Calculated properties

Au3Zn (I41/acd) was studied in DFT (r2SCAN), where its reflectance at 450 nm equals 58 %, its reflectance at 550 nm equals 66 %, its reflectance at 633 nm equals 81 % and its reflectance at 650 nm equals 83 %.

Within DFT (r2SCAN), Ag3BrF3 (C2/m) is found to have a calculated band gap Eg of 0.00 eV.

Within DFT (r2SCAN), Sr3Ru4Sn4 (I-43m) is found to have a C11 of 137 GPa, a C12 of 66.0 GPa and a C44 of 41.6 GPa.

EuMg(CO3)2 (R-3) was studied in DFT (r2SCAN), where its magnetic moment equals 0.70 Bohr magnetons per atom.